* SrNiSiN [P4/nmm]: GAM electronic density of states near the Fermi level (within about 0.4 eV) 0.361 states/eV per atom
* ZnCdTaN3 [C2/m]: r2SCAN ΔE_f -0.4 eV per atom
* Au8Al3 [R-3c], Ge_Al (site 3 of 3), 1 in 12: optPBE-vdW electronic density of states near the Fermi level (within about 0.4 eV) 0.221 states/eV per atom
* ordered Zn0.5Cd0.5S0.25Se0.25Te0.5 [Amm2]: LDA+U (remark: doubtful: it includes the strain energy of another functional's geometry) enthalpy of mixing ΔH_mix from the Amm2 end members Cd4SSeTe2 and Zn4SSeTe2 11.01 meV/atom